Calculated properties

the reaction CoCp2(g) + 2 SiH2I2(g) → CoSi2(s) + 2/3 CpH(g) + 10/3 C2H2(g) + 5/3 H2(g) + 2 I2(g) was studied in ωB97M(2) with measured sublimation enthalpies and rev-vdW-DF2's formation energy of the solid (remark: the same calculation in ωB97M-V missed its lab check), where its reaction enthalpy at 298 K equals 8.39 eV.

Within r2SCAN+rVV10, the reaction O-WF5* + iPrOH → O-WF4(OiPr)* + HF (co-reactant's ligand exchange; following O-H* + WF6 → O-WF5* + HF; the grafted W is bonded to one O of the surface) on α-cristobalite SiO₂(101) slab with 4.9 single Si–OH groups per square nanometer of surface (1.63 nm² supercell) is found to have a TS bond length of the new H-F bond of 1.04 Å, a TS bond length of the new W-O bond of 1.97 Å, a saddle-point distance R(O···H) of the bond broken in the reaction of 1.34 Å, a saddle-point distance R(W···F) of the bond broken in the reaction of 2.26 Å and an imaginary wavenumber of the transition state (lower limit) of 283 cm^-1.

Within r²SCAN, a missing Si atom close to the SiO₂/Si(111) heterointerface (4.9 Å from interface 1 into the Si, bonded to 4 Si atoms) (remark: one site in one model; one charge is only metastable; a nearby site is lower; a lower state of another sort isn't counted; the defect moves or rebonds away from this site; the same calculation in HSE06 missed its lab check) is found to have a (-1/-2) charge transition level above the Si VBM of 0.93 eV.

Within harmonic transition-state theory on rev-vdW-DF2, hydrogen transfer from CH₂C* to the Sc/Si-terminated ScSi(010) surface (c < a < b axis convention) to give CHC* and H* (remark: this method missed its lab check on barriers) is found to have a log10 k_fwd (s⁻¹) at 200 °C of 4.7, a log10 k_fwd (s⁻¹) at 300 °C of 6.2, a log10 k_fwd (s⁻¹) at 400 °C of 7.2 and a log10 of the reverse rate constant in s⁻¹ at 300 °C, per site at unit coverages of 6.3.